DFT results

r²SCAN+rVV10 predicts that neutral interstitial Ni (Ni_i) in zirconium titanium nickel silicide Zr3Ti4NiSi8 [Pm, No. 6] (periodic cell with 32 atoms) (remark: doubtful: the average over energy may be far from the value at the Fermi level itself, and can even change the other way) has a density of states within about 0.4 eV of the Fermi energy of 0.413 states/eV per atom.

r2SCAN predicts that a substitutional C impurity at the N site (C_N) in lanthanum indium nitride La9In3N2 [P-3m1, No. 164] (1/4 substitution) has a density of states within about 0.4 eV of the Fermi energy of 0.794 states/eV per atom.

HSE06 gives a neutral Al vacancy (site 1 of 3) in NbRu5NiAl5 [I-4m2] (24-atom cell) a density of states within about 0.4 eV of the Fermi energy of 0.434 states/eV per atom.

HSE12s predicts that Y8CTe3S3 [R-3m, No. 166] has a density of states within about 0.4 eV of the Fermi energy of 0.383 states/eV per atom.

vdW-DF2 predicts that a neutral H interstitial in ZrSnS2Te2 [P-3m1] (24-atom cell) has a density of states within about 0.4 eV of the Fermi energy of 0.506 states/eV per atom.

HSE06 predicts that neutral antisite Ni on the Cu sublattice (Ni_Cu) (next to 6 Cu and 6 Ni) in intermetallic Ni2Cu7 [P-31m, No. 162] (periodic cell with 27 atoms) has a density of states within about 0.4 eV of the Fermi energy of 0.344 states/eV per atom.

r2SCAN gives intermetallic Ca2AgGa5 [Cmcm, No. 63] a density of states within about 0.4 eV of the Fermi energy of 0.294 states/eV per atom, a shear modulus (VRH average) of 34.35 GPa, a Young's modulus (Voigt–Reuss–Hill average) of 86.26 GPa, a Voigt-Reuss-Hill Poisson ratio ν_VRH of 0.256, an aggregate compressional wave velocity VP of 4.392 km s⁻¹ and a transverse acoustic velocity vT in polycrystalline form of 2.516 km s⁻¹.

PBEsol predicts that Y25Sb5Se18Cl2 [P1, No. 1] (far configuration) has a density of states within about 0.4 eV of the Fermi energy of 0.485 states/eV per atom.